Simulation summary

TlIO4 (I41/a) | HSE | a-axis lattice constant: 6.012 Å | c-axis lattice parameter: 13.03 Å | volumetric mass density: 5.575 g/cm3 | mean nearest-neighbor separation: 1.965 Å | minimum interatomic distance: 1.768 Å
orthorhombic AlGa2Ta8GeC4 (Imm2, No. 44) | GGA-PBEsol | density of electronic states g(E) within roughly 0.4 eV on either side of the Fermi level: 0.378 states/eV per atom | E_mix (ref. Ta4GaAlC2 and Ta4GaGeC2, both P-6m2): 9.306 meV per atom
Ba2ScSbO6 (Fm-3m), Ge substituting for Sb, 1 in 4 | optB86b-vdW (remark: doubtful) | total magnetization of the cell: 0.304 Bohr magnetons | maximum spin magnetic moment on a single atom: 0.018 Bohr magnetons
orthorhombic AuSr2Ge3 (Fmmm, No. 69), V_Sr (q = 0) (next to 4 Au and 8 Ge), 24-atom supercell | r²SCAN | mean outward NN displacement Δr around the defect: 0.001 Å | largest atomic shift in the host crystal: 0.073 Å
tetragonal CuAu4 (I4/mmm, No. 139), V_Au (q = 0) (next to 8 Au and 4 Cu), 25-atom supercell | r²SCAN | density of electronic states g(E) within roughly 0.4 eV on either side of the Fermi level: 0.264 states/eV per atom
HfZrTiNi4As4 (Pm), Nb substituting for Ti, 1 in 4 | GGA-PBEsol | density of electronic states g(E) within roughly 0.4 eV on either side of the Fermi level: 0.427 states/eV per atom
hexagonal AlAgZr (11-20) (P-6m2, No. 187), 9.0 Å thick film | LDA | density of electronic states g(E) within roughly 0.2 eV on either side of the Fermi level: 1.004 states/eV per atom
In5AlP2As4 (P3m1) | DD-RSH-CAM | computed largest energy gap near the Fermi level: 0.859 eV | computed energy of the lowest unoccupied state relative to the highest occupied state: 0.859 eV
Ca4Zn2Al (R-3m), Ge substituting for Al, 1 in 4 | BLYP | density of electronic states g(E) within roughly 0.4 eV on either side of the Fermi level: 0.695 states/eV per atom
AlVO4 (Cmcm), (110) surface, 9.1 Å film | WC (remark: doubtful: it includes the strain energy of another functional's geometry) | surface energy σ: 1.48 J/m2
hexagonal VMo2WTe8 (P-6m2, No. 187), neutral vanadium on the Te site (site 1 of 4), 36-atom supercell | r²SCAN+rVV10 | computed energy of the lowest unoccupied state relative to the highest occupied state: 0.000 eV
YScInAl (F-43m), (110) surface, 5.0 Å film | GGA-PBEsol | electron work function: 3.42 eV